Simulation summary

Task: estimate the r2SCAN result for monoclinic CuCrHfS<sub>4</sub> [Cm, No. 8].
Answer: B/G 2.07, longitudinal wave velocity 4.61 km s⁻¹, speed of sound (transverse waves) 2.50 km s⁻¹, average sound velocity 2.79 km s⁻¹, Debye temperature θ<sub>D</sub> 308 K and κ<sub>L</sub>,min 0.74 W/(m·K)

Q: What does r2SCAN give for tetragonal Zr<sub>2</sub>FeCoIr<sub>2</sub>Al<sub>2</sub> [P-4m2, No. 115] (remark: metallic, and in good metals electrons carry most of the heat)?
A: The B/G is 1.93, the longitudinal wave velocity is 5.71 km s⁻¹, the speed of sound (transverse waves) is 3.16 km s⁻¹, the average sound velocity is 3.52 km s⁻¹, the Debye temperature θ<sub>D</sub> is 426 K and the κ<sub>L</sub>,min is 1.1 W/(m·K).

Q: What does r2SCAN give for L21 HoAg2In (remark: metallic, and in good metals electrons carry most of the heat)?
A: The B/G is 3.16, the longitudinal wave velocity is 3.56 km s⁻¹, the speed of sound (transverse waves) is 1.68 km s⁻¹, the average sound velocity is 1.89 km s⁻¹, the Debye temperature θ<sub>D</sub> is 205 K and the κ<sub>L</sub>,min is 0.51 W/(m·K).

Task: estimate the r2SCAN result for rhombohedral AlF<sub>3</sub>.
Answer: B/G 0.65, longitudinal wave velocity 6.50 km s⁻¹, speed of sound (transverse waves) 4.61 km s⁻¹, average sound velocity 5.00 km s⁻¹, Debye temperature θ<sub>D</sub> 675 K and κ<sub>L</sub>,min 1.8 W/(m·K)

Q: What does r2SCAN give for hexagonal LuFe<sub>6</sub>Ge<sub>6</sub> [P6/mmm, No. 191] (remark: metallic, and in good metals electrons carry most of the heat)?
A: The B/G is 1.55, the longitudinal wave velocity is 5.33 km s⁻¹, the speed of sound (transverse waves) is 3.14 km s⁻¹, the average sound velocity is 3.48 km s⁻¹, the Debye temperature θ<sub>D</sub> is 429 K and the κ<sub>L</sub>,min is 1.1 W/(m·K).

Task: estimate the r2SCAN result for Ca2Rh3PtGe4 [P-4m2] (remark: metallic, and in good metals electrons carry most of the heat).
Answer: B/G 3.61, longitudinal wave velocity 4.65 km s⁻¹, speed of sound (transverse waves) 2.09 km s⁻¹, average sound velocity 2.36 km s⁻¹, Debye temperature θ<sub>D</sub> 268 K and κ<sub>L</sub>,min 0.72 W/(m·K)

Task: estimate the r2SCAN result for orthorhombic Ba<sub>2</sub>VSe<sub>3</sub>F<sub>2</sub> [Pnma, No. 62].
Answer: B/G 2.07, longitudinal wave velocity 3.68 km s⁻¹, speed of sound (transverse waves) 2.00 km s⁻¹, average sound velocity 2.23 km s⁻¹, Debye temperature θ<sub>D</sub> 227 K and κ<sub>L</sub>,min 0.50 W/(m·K)

Q: What does r2SCAN give for tetragonal Sr<sub>2</sub>Ir<sub>4</sub>Ga<sub>3</sub>Sn [P-4m2, No. 115] (remark: metallic, and in good metals electrons carry most of the heat)?
A: The B/G is 3.04, the longitudinal wave velocity is 4.02 km s⁻¹, the speed of sound (transverse waves) is 1.92 km s⁻¹, the average sound velocity is 2.16 km s⁻¹, the Debye temperature θ<sub>D</sub> is 238 K and the κ<sub>L</sub>,min is 0.60 W/(m·K).

Q: What does r2SCAN+U give for Mg3Fe3(PO4)4 [P1]?
A: The B/G is 2.19, the longitudinal wave velocity is 6.34 km s⁻¹, the speed of sound (transverse waves) is 3.37 km s⁻¹, the average sound velocity is 3.77 km s⁻¹, the Debye temperature θ<sub>D</sub> is 484 K and the κ<sub>L</sub>,min is 1.4 W/(m·K).

Task: estimate the r2SCAN result for tetragonal Cu<sub>2</sub>Te<sub>2</sub>O<sub>5</sub>Br<sub>2</sub> [P-4, No. 81].
Answer: B/G 1.73, longitudinal wave velocity 3.32 km s⁻¹, speed of sound (transverse waves) 1.90 km s⁻¹, average sound velocity 2.11 km s⁻¹, Debye temperature θ<sub>D</sub> 239 K and κ<sub>L</sub>,min 0.57 W/(m·K)

Task: estimate the r2SCAN+rVV10 result for AgGa2AsSe2 [I-4m2].
Answer: B/G 2.78, longitudinal wave velocity 4.14 km s⁻¹, speed of sound (transverse waves) 2.04 km s⁻¹, average sound velocity 2.29 km s⁻¹, Debye temperature θ<sub>D</sub> 237 K and κ<sub>L</sub>,min 0.55 W/(m·K)

Task: estimate the r2SCAN result for tetragonal Ti<sub>3</sub>Ni<sub>5</sub> [P4/mmm, No. 123] (remark: metallic, and in good metals electrons carry most of the heat).
Answer: B/G 3.26, longitudinal wave velocity 6.01 km s⁻¹, speed of sound (transverse waves) 2.81 km s⁻¹, average sound velocity 3.16 km s⁻¹, Debye temperature θ<sub>D</sub> 406 K and κ<sub>L</sub>,min 1.2 W/(m·K)

Task: estimate the r2SCAN result for Rb3IrH6 [Fm-3m].
Answer: B/G 1.68, longitudinal wave velocity 3.21 km s⁻¹, speed of sound (transverse waves) 1.85 km s⁻¹, average sound velocity 2.06 km s⁻¹, Debye temperature θ<sub>D</sub> 241 K and κ<sub>L</sub>,min 0.60 W/(m·K)

Task: estimate the r2SCAN+rVV10 result for monoclinic CuNiS<sub>4</sub> [C2/c, No. 15].
Answer: B/G 1.53, longitudinal wave velocity 4.25 km s⁻¹, speed of sound (transverse waves) 2.51 km s⁻¹, average sound velocity 2.78 km s⁻¹, Debye temperature θ<sub>D</sub> 317 K and κ<sub>L</sub>,min 0.76 W/(m·K)

Q: What does r2SCAN give for tetragonal V<sub>3</sub>NiRu<sub>4</sub> [I4/mmm, No. 139] (remark: metallic, and in good metals electrons carry most of the heat)?
A: The B/G is 2.33, the longitudinal wave velocity is 6.51 km s⁻¹, the speed of sound (transverse waves) is 3.40 km s⁻¹, the average sound velocity is 3.80 km s⁻¹, the Debye temperature θ<sub>D</sub> is 481 K and the κ<sub>L</sub>,min is 1.3 W/(m·K).

Q: What does r2SCAN give for monoclinic Ca<sub>2</sub>Ag<sub>2</sub>In [C2/c, No. 15] (remark: metallic, and in good metals electrons carry most of the heat)?
A: The B/G is 2.55, the longitudinal wave velocity is 3.65 km s⁻¹, the speed of sound (transverse waves) is 1.85 km s⁻¹, the average sound velocity is 2.08 km s⁻¹, the Debye temperature θ<sub>D</sub> is 211 K and the κ<sub>L</sub>,min is 0.48 W/(m·K).

Q: What does r2SCAN give for tetragonal Au<sub>5</sub>GaSb [P4/mmm, No. 123] (remark: metallic, and in good metals electrons carry most of the heat)?
A: The B/G is 5.72, the longitudinal wave velocity is 3.07 km s⁻¹, the speed of sound (transverse waves) is 1.16 km s⁻¹, the average sound velocity is 1.31 km s⁻¹, the Debye temperature θ<sub>D</sub> is 145 K and the κ<sub>L</sub>,min is 0.41 W/(m·K).

Task: estimate the r2SCAN+rVV10 result for HgCr2O7 [P32].
Answer: B/G 2.57, longitudinal wave velocity 3.41 km s⁻¹, speed of sound (transverse waves) 1.72 km s⁻¹, average sound velocity 1.93 km s⁻¹, Debye temperature θ<sub>D</sub> 241 K and κ<sub>L</sub>,min 0.67 W/(m·K)

Task: estimate the r2SCAN result for tetragonal Mg<sub>4</sub>Ag<sub>3</sub>Ga [P4/mmm, No. 123] (remark: metallic, and in good metals electrons carry most of the heat).
Answer: B/G 2.49, longitudinal wave velocity 4.26 km s⁻¹, speed of sound (transverse waves) 2.18 km s⁻¹, average sound velocity 2.44 km s⁻¹, Debye temperature θ<sub>D</sub> 276 K and κ<sub>L</sub>,min 0.69 W/(m·K)

Task: estimate the r2SCAN+U result for triclinic BaMgCo<sub>2</sub>F<sub>8</sub> [P-1, No. 2].
Answer: B/G 2.14, longitudinal wave velocity 4.58 km s⁻¹, speed of sound (transverse waves) 2.46 km s⁻¹, average sound velocity 2.74 km s⁻¹, Debye temperature θ<sub>D</sub> 338 K and κ<sub>L</sub>,min 0.90 W/(m·K)

Q: What does r2SCAN give for AgF [P63/mmc]?
A: The B/G is 6.14, the longitudinal wave velocity is 3.44 km s⁻¹, the speed of sound (transverse waves) is 1.26 km s⁻¹, the average sound velocity is 1.43 km s⁻¹, the Debye temperature θ<sub>D</sub> is 176 K and the κ<sub>L</sub>,min is 0.57 W/(m·K).

Task: estimate the r2SCAN+rVV10 result for SbBO3 [Cc].
Answer: B/G 1.47, longitudinal wave velocity 3.88 km s⁻¹, speed of sound (transverse waves) 2.32 km s⁻¹, average sound velocity 2.56 km s⁻¹, Debye temperature θ<sub>D</sub> 319 K and κ<sub>L</sub>,min 0.83 W/(m·K)

Q: What does r2SCAN give for orthorhombic Hf<sub>3</sub>AlC [Cmcm, No. 63] (remark: metallic, and in good metals electrons carry most of the heat)?
A: The B/G is 1.38, the longitudinal wave velocity is 5.18 km s⁻¹, the speed of sound (transverse waves) is 3.15 km s⁻¹, the average sound velocity is 3.48 km s⁻¹, the Debye temperature θ<sub>D</sub> is 400 K and the κ<sub>L</sub>,min is 0.96 W/(m·K).

Q: What does r2SCAN give for hexagonal Ba<sub>5</sub>Ga<sub>5</sub>Bi [P-6m2, No. 187] (remark: metallic, and in good metals electrons carry most of the heat)?
A: The B/G is 1.46, the longitudinal wave velocity is 3.19 km s⁻¹, the speed of sound (transverse waves) is 1.91 km s⁻¹, the average sound velocity is 2.11 km s⁻¹, the Debye temperature θ<sub>D</sub> is 199 K and the κ<sub>L</sub>,min is 0.39 W/(m·K).